Computed values

## Hf0.5Zr0.5O2 in the tetragonal P42/nmc structure with Gd replacing 12.5% of the cations and F replacing 6.25% of the anions, zero external stress, random alloy modelled by one Hf14Zr14Gd4O60F4 SQS
r2SCAN+rVV10 results
average Bader charge of Gd: 2.22 e
average Bader charge of Hf: 2.74 e
average Bader charge of Zr: 2.70 e
average Bader charge of O: -1.36 e
average Bader charge of F: -0.81 e

## polar orthorhombic (Pca21) Hf0.5Zr0.5O2 with Gd on 6.25% of the cation sites and compensating vacancies on 1.56% of the O sites, clamped to the polar phase's (001) plane at +2% biaxial strain, in its own lowest orientation, one quasi-random Hf15Zr15Gd2O63 cell
r2SCAN+rVV10 results
average Bader charge of Gd: 2.20 e
average Bader charge of Hf: 2.73 e
average Bader charge of Zr: 2.69 e
average Bader charge of O: -1.36 e